Calculated properties

| Compound | Space group | Case | Theory | Remark | Result |
|---|---|---|---|---|---|
| F–Si(100)(2×1) with one Si–F bond per dimer atom | - | Si atom (in C2H8NSi; bonded to 2 H and N, and to F of the surface) of reacted SiH3(NMe2) (split into C2H8FNSi (with F from the slab, with no bond to the surface) and H (on Si)), at a coverage of 0.85/nm² | r2SCAN+rVV10 | other products may be lower | bond length Si-H 1.47 Å; bond length Si-N 1.69 Å; bond length Si-F (to the surface) 1.63 Å; height above the adsorbate-free surface's top heavy atom 1.4 Å |
| HCOOH/Ru(0001) precovered with dmbd at a density of 1.3 nm⁻² | - | 1.59 nm² cell, dmbd: 2,3-dimethylbutadiene | optB88-vdW//rev-vdW-DF2 | the same calculation in rev-vdW-DF2 missed its lab check on clean surfaces; the clean surface's cell may differ in width | change in adsorption energy from the clean surface (positive if weaker) 0.08 eV |
| a shorted capacitor of polar (Pca21) ZrO2 (001) between Ti-ended TiN(111) electrodes | - | 8 cation planes thick, rock-salt TiN strained to fit the film, abrupt single-domain model, polarization counted from cubic fluorite, with 1/2 O removed for each outermost cation at its top interface, polarized toward the top interface | r2SCAN+rVV10 | not checked against measurements; includes any change in the interface's reconstruction | energy change from the stoichiometric interface (relative to O2 at 0 K, uncorrected) 5.48 eV per O removed |
| Langmuir–Hinshelwood step H2* + I* → HI* + H* on the (321) surface of Mo precovered with 6.3 I per nm² | - | in-plane cell area 1.11 nm² | harmonic transition-state theory on optB88-vdW//rev-vdW-DF2 | the same calculation in rev-vdW-DF2 missed its lab check on clean surfaces' barriers; an adsorbed state may be short-lived; only an estimate, as no saddle converged | log10 of the forward rate constant in s⁻¹ (200 °C, per site at unit coverages) -8.7; log10 of the forward rate constant in s⁻¹ (300 °C, per site at unit coverages) -5.6; log10 of the forward rate constant in s⁻¹ (400 °C, per site at unit coverages) -3.5; log10 of the backward rate constant in s⁻¹ (300 °C, per site at unit coverages) 4.2 |
| In-Zn-O in the amorphous phase (In:Zn at. ratio 5:1) | - | O atom (bonded to 2 In and 1 Zn; to 2 In and 2 Zn without the defect; 1.97 Å from the defect) at an O vacancy (charge +2; the missing O was bonded to 3 In and 1 Zn; nearest metals Zn at 2.1 Å, In at 2.4 Å, In at 2.5 Å, In at 2.6 Å and In at 3.1 Å) | LAK on r2SCAN geometries | such values missed their lab check; a learned potential made the glass | quadrupole coupling C_Q of ¹⁷O 3.64 MHz |
| the gas-phase dissociative ionization e⁻ + Htriaz → (CH3)2CHNHNNC(CH3)2 + H⁺ + 2 e⁻ | - | parent molecule: 1,3-diisopropyltriazene | CCSD(T)//ωB97X-D3(BJ) | - | thermochemical threshold energy at 0 K 16.94 eV |
| H at an interstitial site near the interface between the WSe2 monolayer and its amorphous Al2O3 overlayer | - | 3.3 Å from interface 2 in a-Al2O3, bonded to 1 O for q = +1 and to 2 Al for q = -1 | HISS | one site in one model; shallow levels aren't counted; includes a wider rearrangement of the stack | stable charge with the Fermi level at the VBM of monolayer WSe2 1 e; stable charge with the Fermi level at the CBM of monolayer WSe2 -1 e |
| 4H-SiC | - | P_C-C_i complex, at the h site of C, total magnetic moment 0 μ_B for q = +3 and 1 μ_B for q = +2, metastable configuration for q = +2 | HISS + one-dimensional multiphonon theory with HSE06 coupling | it has rearranged away from the named sites; the pair isn't bound at some charges; the repulsion is overstated; depends on where the coupling is taken; such values missed their lab check badly, and real capture can be far faster | direct multiphonon capture cross-section at 300 K (hole capture at charge +2) 9.8e-24 cm² |
| the gas-phase addition MoO2(acac)2 + N2H4 → MoO(NH2NH)(acac)2(OH) | - | acac: acetylacetonate | PW6B95-D3(BJ)//ωB97X-D3(BJ) | not checked against measurements; part of the path wasn't followed, so the barrier may be higher | activation enthalpy at 298 K (from separated reactants, singlet path) 106.4 kJ/mol |
| β-Si3N4(0001) functionalized with NH2 at 6.0/nm² and NH at 6.0/nm² | - | those unreacted N-H bonds that were held in place (18 per cell) around the step N-HfCl2(NH2)* + NH3 → N-HfCl(NH2)2* + HCl (earlier: HfCl4 binds at N-H and loses Cl as HCl, then NH3 replaces the grafted group's Cl with NH2, releasing HCl), in-plane cell area of 1.5 nm² | finite-field PBEsol | not checked against measurements; each bond is taken as a local mode | summed infrared intensity of their stretches (before the step, field normal to the surface) 177 km/mol |
| amorphous Ga-Zn oxide (Ga:Zn = 5:1) | - | O atom (of a hydroxyl; neighbours Ga at 1.88 Å (which has 5 O), Ga at 2.09 Å (5 O); H at 0.990 Å; 0.99 Å from the defect) at interstitial H (charge -1; as a hydroxyl; nearest metals Zn at 2.3 Å, Ga at 2.3 Å, Ga at 2.4 Å, Ga at 2.7 Å and Ga at 3.0 Å) | DFT-r2SCAN | such values missed their lab check; a learned potential made the glass; metals trap two of the electrons; includes a lasting rearrangement of the glass; the sign means little, as η is near 1 | quadrupole coupling C_Q of ¹⁷O -5.51 MHz; field-gradient asymmetry η 0.96 |
| acid-hydrolytic rupture of the Si–N linkage of Si(OH)3-NHSi(NH2)3 (a molecular model of silicon nitride) by H3O⁺ in aqueous media | - | with 3 extra explicit water molecules and 1 M etchant, via an associative route | PBE0-D3(BJ)/SMD//B3LYP-D4 | this method missed its lab check; the change with temperature is unreliable; ωB97M-V's Si-N barriers are far below those from measured etch rates | log10 of the Eyring rate per bond in s⁻¹ (80 °C, 1 mol/L of etchant) 4.2; log10 of the Eyring rate per bond in s⁻¹ (160 °C, 1 mol/L of etchant) 5.7 |
| baddeleyite-type HfO2 | - | W_Hf-H_i complex, M_tot = 1 μ_B at q = 0, M_tot = 2 μ_B at q = -1 | DD-r2SCAN + one-dimensional multiphonon theory with HSE06 coupling | from an extrapolated curve; other routes probably dominate; such values missed their lab check badly, and real capture can be far faster | direct multiphonon capture cross-section at 300 K (electron capture at charge 0) 2e-17 cm² |
| hydrolysis of the Si–Ge bond in the SiGe cluster model Si(GeH3)(OH)2-GeH3 by H2O in aqueous solution | - | no additional explicit waters, 1 M etchant, direct pathway without adduct formation | ωB97M-V/C-PCM//B3LYP-D4 | this method missed its lab check; the change with temperature is unreliable; ωB97M-V's barriers for Ge and SiGe are far above those from measured etch rates | log10 of the Eyring rate per bond in s⁻¹ (80 °C, in pure water) -6.7; log10 of the Eyring rate per bond in s⁻¹ (160 °C, in pure water) -3.9 |
| monoclinic Ga2O3 | - | Li_Ga-Sn_Ga complex, charge +1, spin 1, on the Ga site with 4 O at a mean 1.84 Å and the Ga site with 6 O at a mean 2.00 Å, about Cs symmetry, nucleus: Ga with 4 O at 1.82 to 1.86 Å, 3.3 Å from the atom with the most spin | DFT-HSE06 | - | quadrupole coupling eQVzz/h of ⁶⁹Ga -18.6 MHz; field-gradient asymmetry η 0.75; net spin on the atom (in its Voronoi cell) -0.003 electrons; net s spin on the atom (in its PAW sphere) -0.002 electrons; net p spin on the atom (in its PAW sphere) -0.003 electrons; net d spin on the atom (in its PAW sphere) 0.001 electrons |
| Co | Fm-3m, No. 225 | under uniaxial tension along [111], all other stress components relaxed | DFT-PBEsol | - | true tensile stress (at 1% tensile strain) 4.01 GPa; true tensile stress (at 2.5% tensile strain) 9.46 GPa; true tensile stress (at 5% tensile strain) 17.3 GPa; true tensile stress (at 7.5% tensile strain) 24.0 GPa; true tensile stress (at 10% tensile strain) 29.4 GPa |
| gas-phase dissociation PtCpMe3 → PtCpMe2 + CH3 | - | - | PBE0-D3(BJ)//ωB97X-D3(BJ) | not checked against measurements | bond dissociation energy at 0 K 2.17 eV |
| m-ZrO2 | - | C_O-Sr_Zr complex, charge -1, spin 1/2, on the O site with 3 Zr at a mean 2.09 Å, about C1 symmetry, nucleus: O with 1 C at 1.44 Å and 3 Zr at 2.22 to 2.25 Å, 1.44 Å from the atom with the most spin | PBEsol on HSE06 geometries | - | isotropic ¹⁷O hyperfine coupling a -4.26 MHz; axial ¹⁷O hyperfine coupling b (A∥ = a + 2b) -12.3 MHz; quadrupole coupling eQVzz/h of ¹⁷O -6.38 MHz; net spin on the atom (in its Voronoi cell) 0.079 electrons |
| TiSi2 | Fddd, No. 70 | isolated 0.62 nm thick (010) slab, 9-atomic-layer slab, a shortest and c longest, Si termination on both sides, each cut 0.72 Å above the next Ti plane, ordered F overlayer adsorbed on the top side at a coverage of 4.9 atoms nm⁻² | PBEsol on rescaled r2SCAN geometries | this method missed its lab check on elements' work functions | work function (mean of the top and bottom faces) 5.21 eV |
| Ga,V-codoped polar orthorhombic ZrO2 (Pca2₁) with 3.12% Ga and 3.12% V on the cation sites | - | zero stress, one Zr30GaVO64 SQS supercell, coherent switching path through the t-phase | DFT (LDA) | not checked against measurements | switching barrier 21.2 meV per formula unit; energy of the reversed state relative to the start, with the dopants left in place 3.2 meV per formula unit; spontaneous polarization (half the charge switched along c) 50.6 μC/cm² |
| OH-terminated α-Al2O3(0001) with 15.3 bridging OH nm⁻² | - | band of the bend of OH bonded to two Al (the 2nd highest in wavenumber of 3 such; one mode per cell) at the reacting site after the step O-H* + O-Hf(OH)3* → (O)2Hf(OH)2* + H2O (earlier: HfCl4 binds at O-H and loses Cl as HCl, then H2O replaces the grafted group's Cl with OH, releasing HCl (three times)), in-plane cell area of 1.4 nm² | rev-vdW-DF2 | such values missed their lab check in r2SCAN+rVV10; the product may have lower forms | harmonic wavenumber 924 cm-1 |
| RhH(PF3)4 adsorbed on Rh(111) with a precoverage of 1.9 PF3 nm⁻² | - | in-plane cell area 1.57 nm² | RPBE//rev-vdW-DF2 | the same calculation in rev-vdW-DF2 missed its lab check on clean surfaces | adsorption energy (negative if bound) 1.05 eV |
| sphalerite (ZnS) | - | Va_S center, M_tot = 0 μ_B at q = +2, M_tot = 1 μ_B at q = +1 | DFT-HSE06 | one charge is never the lowest (negative U) | mass-weighted displacement ΔQ between the charge states (+2/+1) 7.41 amu^½ Å; largest displacement of an atom between the charge states (+2/+1) 0.45 Å |
| rutile GeO2 | P42/mnm, No. 136 | Cu_i diffusion, path: the lowest for long-range travel along one line, charge +1 | DFT-r2SCAN | a rival form or path lies close; not checked against measurements | lowest principal value of the saddle's elastic dipole less the ground state's orientation average (positive if it expands the crystal) -4.0 eV; middle principal value of the saddle's elastic dipole less the ground state's orientation average (positive if it expands the crystal) -1.3 eV; highest principal value of the saddle's elastic dipole less the ground state's orientation average (positive if it expands the crystal) 6.9 eV |
| ordered Mg0.75Cd0.25Te | P-43m, No. 215 | Be_Mg center, ordered phase of the alloy | DD-RSH-CAM | spin-orbit coupling matters here, and is left out; a charge may not be stable | transition level above valence band (+2/0) 0.21 eV; transition level below conduction band (+2/0) 3.14 eV |
| alpha-quartz SiO2 | P3221, No. 154 | F_O-Va_O complex, spin magnetic moments of 1 and 0 μB in charge states 0 and -1, respectively, metastable in charge state -1 | HISS | such values missed their lab check | vertical emission energy if radiative (electron capture at charge 0) 0.43 eV; vertical photoionization energy (electron release from charge -1) 3.38 eV; vertical emission energy if radiative (hole capture at charge -1) 5.60 eV; vertical photoionization energy (hole release from charge 0) 8.54 eV |
| C | Fd-3m, No. 227 | Ga_C center, defect charge +1, total spin 1, approximate point group C3v | PBEsol on HSE06 geometries | probably depends on the cell's size | net spin on all the C atoms 1.89 electrons; net spin on all the Ga atoms 0.11 electrons |
| clean Al(111) single-crystal surface | - | ordered monolayer of the phosphonic acid C11H26NO3P (R-PO(OH)2 → RPO3H* + ½ H2, R = 11-aminoundecyl), 1-molecule cell, 3.63 molecules/nm² | r2SCAN+rVV10 on rev-vdW-DF2 geometries | not checked against measurements; a thicker slab binds a little more weakly | reaction energy per molecule (from the uncoated surface and the gas, negative if favourable) -3.44 eV |
| the gas-phase protolysis SiH3N(CH3)2 + (CH3)3CNH2 → SiH2(N(CH3)2)(NHC(CH3)3) + H2 | - | - | PBE0-D3(BJ)//ωB97X-D3(BJ) | - | reaction enthalpy at 298 K -56.2 kJ/mol |
| reaction SiN(CH3)2* → N(CH3)2* + Si* on Ni/Si-terminated NiSi(010) (axes b < a < c) | - | - | r2SCAN+rVV10//rev-vdW-DF2 | not checked against measurements | reaction energy (each species adsorbed separately) 0.04 eV |
| interstitial B in a stack of amorphous HfO2 and amorphous SiO2 between TiN(001) electrodes with 1.7 more O per nm² | - | 1.5 Å from the electrode's outer plane at interface 1 (with the amorphous HfO2), 8.6×10¹³ per cm² | DFT-r2SCAN | one site in one model; includes a wider rearrangement of the stack; only its sign was checked against measurements | shift of the electron barrier (positive if the effective work function rises) -0.46 eV |
| gas-phase dissociative ionization e⁻ + ZrH(vinyl)3 → Zr(vinyl)3 + H⁺ + 2 e⁻ | - | - | CCSD(T)//ωB97X-D3(BJ) | not checked against measurements | thermochemical threshold energy at 0 K 16.61 eV |